1. Cu3Pt4O12 [Im-3]: r2SCAN formation enthalpy -0.57 eV per atom
2. VW$_4$Al [C2/m, monoclinic]: r2SCAN formation enthalpy -0.08 eV per atom
3. Chevrel phase LiMo$_6$Se$_8$: r2SCAN formation enthalpy -0.69 eV per atom
4. GdPd2Au3 [Imm2]: r2SCAN formation enthalpy -0.63 eV per atom
5. Y$_2$Ni$_4$PtAs$_3$ [P$\bar{4}$m2, tetragonal]: r2SCAN formation enthalpy -0.80 eV per atom
6. AgHg$_3$SbO$_6$ [R$\bar{3}$c, rhombohedral]: r2SCAN formation enthalpy -0.74 eV per atom
7. TiPt$_6$In [P4/mmm, tetragonal]: r2SCAN formation enthalpy -0.72 eV per atom
8. Na$_3$PaHf$_2$Te$_6$ [P$\bar{1}$, triclinic]: r2SCAN+rVV10 formation enthalpy -1.00 eV per atom
9. Cu5Au6Ge [Cmmm]: r2SCAN formation enthalpy 0.01 eV per atom
10. Y6IrSn2 [P-62m]: r2SCAN formation enthalpy -0.73 eV per atom
11. Mg$_4$Pd$_5$Al [P4/mmm, tetragonal]: r2SCAN formation enthalpy -0.77 eV per atom
12. ordered Sr$_{0.5}$Ca$_{0.5}$LaS$_2$ [P2/m, monoclinic]: r2SCAN+rVV10 formation enthalpy -2.41 eV per atom
13. MgBr$_2$·2H$_2$O [C2/m, monoclinic]: r2SCAN+rVV10 formation enthalpy -1.34 eV per atom
14. Sc$_2$Ir$_2$O$_7$ [Fd$\bar{3}$m, cubic]: r2SCAN formation enthalpy -2.18 eV per atom
15. HfCo8Zn3 [P3m1]: r2SCAN formation enthalpy -0.03 eV per atom
16. Cs$_2$MgHf$_2$Te$_6$ [C2/m, monoclinic]: r2SCAN+rVV10 formation enthalpy -1.11 eV per atom
17. Tl$_4$CaPu$_3$O$_{12}$ [Im$\bar{3}$m, cubic]: r2SCAN formation enthalpy -2.22 eV per atom
18. LaAu4In5 [C2/m]: r2SCAN formation enthalpy -0.43 eV per atom
19. YAg$_3$Cl$_6$ [R$\bar{3}$, rhombohedral]: r2SCAN+rVV10 formation enthalpy -1.46 eV per atom
20. LaIn2SnTe4 [P2/m]: r2SCAN+rVV10 formation enthalpy -0.73 eV per atom
21. KLaVS4 [P-1]: r2SCAN+rVV10 formation enthalpy -1.68 eV per atom
22. Cs$_2$Th(PO$_4$)$_2$ [I4$_1$/amd, tetragonal]: r2SCAN formation enthalpy -2.93 eV per atom
23. Y$_5$Ge$_3$S [P6$_3$/mcm, hexagonal]: r2SCAN formation enthalpy -1.29 eV per atom
24. RbMgFe$_2$Br$_8$ [P1, triclinic]: r2SCAN+U+rVV10 formation enthalpy -1.15 eV per atom